Calculated properties

Within HSE06 ΔSCF on r²SCAN geometries, a zirconium interstitial (Zr$_\text{i}$) in baddeleyite (zirconium(IV) oxide) (charge +2, atom: Zr with 7 O at 2.06 to 2.28 Å, 4.3 Å from the defect) (remark: such values missed their lab check, which had only other elements; less sure, as charge may have moved towards the hole) is found to have a Zr 3d core-level binding energy shift from the defect-free crystal of 0.24 eV.